Task: estimate the r²SCAN+U result for NiScF5 (C2/c) (remark: without LO-TO splitting).
Answer: top zone-centre optical mode 614 cm-1

Q: What does r²SCAN+rVV10 give for monoclinic C5H8F4N2O (C2/c, #15) (remark: without LO-TO splitting)?
A: The top zone-centre optical mode is 3105 cm-1.

Q: What does r2SCAN give for tetragonal Cs2PtH4 (P42/mnm, #136) (remark: without LO-TO splitting)?
A: The top zone-centre optical mode is 2069 cm-1.

Task: estimate the r2SCAN result for trigonal Ca3Cu2Zn2P4 (P-3m1, #164) (remark: without LO-TO splitting).
Answer: top zone-centre optical mode 322 cm-1